Simulation summary

According to DD-PBE0 on HSE06 geometries, a Fe dopant on a Hf site (FeHf) in monoclinic hafnium(IV) oxide (charge +1, spin 5/2, about C1 symmetry, nucleus: Hf with 7 O at 2.04 to 2.25 Å, 3.13 Å from the atom with the most spin) (remark: hardly checked against measurements for such a metal; the isotropic part lacks core polarization) has an A_iso(¹⁷⁷Hf) of 3.50 MHz and a dipolar ¹⁷⁷Hf hyperfine coupling constant T (A∥ = a_iso + 2T) of 0.40 MHz.
According to r2SCAN-D4//ωB97X-D3(BJ), the LaH₂ + H⁻ channel of DEA to gaseous LaH₃ (remark: not checked against measurements) has a thermochemical threshold Eth(0 K) of 2.12 eV.
At the DFT (r2SCAN) level, a substitutional chlorine impurity (Cl_O) in low-density (5.24 g cm⁻³) amorphous InGaZnO₄ (charge -1, as a chloride ion, with two electrons trapped near it, with Cl bonded to Zn at 2.53 Å, In at 2.80 Å) (remark: a learned potential made the glass; the ion has left its site, so it's more like an interstitial near a neutral vacancy) shows an ω_max of the defect (harmonic, host fixed) of 204 1/cm and a net atomic charge of that Cl from Bader analysis of -0.71 e.
According to r2SCAN+rVV10, a top Al atom (originally bonded to 3 O and 3 F) carrying 1 H (the surface has 1 F fewer) on fluorinated α-phase Al₂O₃(0001) with 15.3 F per square nanometre (1.37 nm² supercell) has an atomic charge of Al from Bader analysis of 2.58 e, an outward atomic displacement of Al of 0.01 Å, a smallest bond length linking the aluminum atom to the surface of 1.76 Å and a number of bonds still linking the Al atom to the surface of 5.
According to DFT (r2SCAN), Sc-doped monoclinic ZrO₂ (P21/c) with Sc on 12.5% of cation sites and charge-compensating vacancies on 3.12% of O sites (fully relaxed, single Zr₂₈Sc₄O₆₂ SQS) (remark: not checked against measurements; the polar phase is strongly distorted) has an energy relative to the polar o-phase (Pca2_1) of -44.0 meV per formula unit.
At the LAK on r2SCAN geometries level, a Zn atom (bonded to 4 O at 1.92 to 2.08 Å) in non-crystalline In–Ga–Zn oxide with [In]:[Ga]:[Zn] = 1:3:2 (no defects, quench #2) (remark: such values missed their lab check; a learned potential made the glass) shows a ⁶⁷Zn quadrupolar coupling constant C_Q of 23.6 MHz.
According to ωB97M-V//ωB97X-D3(BJ), gaseous WF2(NH2)⁻ (anion of: amidodifluorotungsten) has a spin degeneracy of the electronic ground state of 3.
According to CCSD(T)//ωB97X-D3(BJ), gaseous HfCl(NH2)2 (name: diamidochlorohafnium) (remark: not checked against measurements) has a vertical IE of 6.61 eV, an IE_ad of 6.48 eV, an EA_vert of 0.59 eV, an adiabatic electron affinity (EA_a) of 0.75 eV and a VDE of the anion of 0.84 eV.